DFT results

r2SCAN+rVV10 predicts that SbSe (space group P21/m) (temperature: 300) has a lattice thermal conductivity in its best direction at 300 K by the Boltzmann equation in r2SCAN of 2.85 W/(m K), a mean lattice thermal conductivity with one isotope of each element at 300 K by the Boltzmann equation in r2SCAN of 1.48 W/(m K), a share of the heat-carrying phonons' scattering that is by four-phonon collisions at 300 K by the Boltzmann equation in r2SCAN of 14.4 %, a free path beyond which half of the heat is carried at 300 K by the Boltzmann equation in r2SCAN of 11.5 nm, a lattice thermal conductivity along a at 300 K by the Boltzmann equation in r2SCAN of 0.73 W/(m K) and a lattice thermal conductivity along b at 300 K by the Boltzmann equation in r2SCAN of 2.85 W/(m K). MPB, on r2SCAN with the gap of HSE06 gives monoclinic AgGeSbSe3 (space group P21/c, #14) a least pitch of two waveguides at 1550 nm of 1167 nm. r2SCAN meta-GGA predicts that tetragonal AlMn6Si (space group P4/mmm, #123) has a theoretical band gap of 0.00 eV. Boltzmann equation in PET-MAD, on a structure that the potential relaxed and DFT didn't gives hexagonal GaBa3N3 (space group P63/m, #176) (temperature: 300) a share of the lattice thermal conductivity that is tunnelling between modes at 300 K by the Boltzmann equation in a learned potential of 8.65 %, a share of the heat-carrying phonons' scattering that is by four-phonon collisions at 300 K by the Boltzmann equation in a learned potential of 8.0 %, a free path beyond which half of the heat is carried at 300 K by the Boltzmann equation in a learned potential of 24.6 nm, a lattice thermal conductivity along a at 300 K by the Boltzmann equation in a learned potential of 1.78 W/(m K), a lattice thermal conductivity along b at 300 K by the Boltzmann equation in a learned potential of 1.78 W/(m K) and a lattice thermal conductivity along c at 300 K by the Boltzmann equation in a learned potential of 3.22 W/(m K). r2SCAN+rVV10 predicts that the (105) surface of CsAu2Cd2 (space group I4/mmm) has a surface energy of 0.57 J/m2. r2SCAN meta-GGA gives orthorhombic ZnCo (space group C2221, #20) a volume of 12.2 Å³/atom. r2SCAN meta-GGA gives cubic Al3Ba3N5 (space group P213, #198) a volume of 17.9 Å³/atom. HSE06 hybrid DFT gives tetragonal ordered Ga0.2Al0.8As (space group I-4, #82) a volume of 22.9 Å³/atom.